{"compound": "Zr3TiCo4Sb4", "space_group": "P-43m", "method": "DFT-r2SCAN", "electron effective mass m* [m_0]": 1.73}
{"compound": "germanane (GeH)", "space_group": "P-3m1", "system": "isolated sheet, 3-layer-thick film", "method": "rev-vdW-DF2", "electron effective mass m* [m_0]": 0.04}
{"compound": "Cs₃HF₂", "space_group": "Immm", "method": "SCAN", "remark": "doubtful", "electron effective mass m* [m_0]": 0.68}
{"compound": "MoWS₂Se₂", "space_group": "Cm", "method": "vdW-DF", "remark": "doubtful", "electron effective mass m* [m_0]": 0.65}
{"compound": "CaMg2S3O12", "space_group": "P63/m", "method": "DFT-r2SCAN", "electron effective mass m* [m_0]": 0.68}
{"compound": "NbTaRb₂O₆", "space_group": "I4mm", "method": "DFT-PBE", "remark": "doubtful", "electron effective mass m* [m_0]": 0.51}
{"compound": "KNaIn2Te4", "space_group": "I422", "method": "DFT-PBEsol", "electron effective mass m* [m_0]": 0.23}
{"compound": "Mg₂SiGeAs₄", "space_group": "I-4", "method": "r2SCAN+rVV10", "electron effective mass m* [m_0]": 0.52}